Formula & Case & Method & Remark & Work function shift ΔΦ on coating [eV] \\
\hline
Al(111) (clean surface) & ordered monolayer of the phosphonic acid C11H25O4P (R-PO(OH)2 → RPO3H* + ½ H2, R = 11-hydroxyundecyl), 3.63 molecules/nm², 1 per cell & r2SCAN+rVV10 on rev-vdW-DF2 geometries & this kind of calculation missed its lab check; such changes were mostly too negative; a thicker slab binds a little more weakly & -0.93 \\